Task: estimate the PBEsol result for CsHP2MoO9 [P2_1/c].
Answer: formation energy from the elements -2.12 eV atom⁻¹

Task: estimate the rev-vdW-DF2 result for CaPb2B6O12 [R-3] (ε_biax = -0.75% in the (0001) plane).
Answer: hole effective mass (harmonic mean over directions) 1.563 m_e, total energy per atom referenced to zero strain 0.960 meV per atom and mean biaxial stress (tension positive) -1.391 GPa